Computed values

* tetragonal MnNaKH6 (P42/mmc): PBEsol νH 0.322, aggregate compressional wave velocity VP 3.989 km s⁻¹, polycrystalline transverse sound velocity 2.045 km s⁻¹, Debye temperature from elastic constants 292.9 K
* antifluorite Li2Te: optB88-vdW νH 0.214, aggregate compressional wave velocity VP 3.911 km s⁻¹, polycrystalline transverse sound velocity 2.360 km s⁻¹, Debye temperature from elastic constants 273.0 K
* TaTi3C4 (Pm-3m): r2SCAN νH 0.208, aggregate compressional wave velocity VP 8.691 km s⁻¹, polycrystalline transverse sound velocity 5.277 km s⁻¹, Debye temperature from elastic constants 794.2 K
* cubic PbPtTi (F-43m): LDA νH 0.352, aggregate compressional wave velocity VP 4.106 km s⁻¹, polycrystalline transverse sound velocity 1.964 km s⁻¹, Debye temperature from elastic constants 242.8 K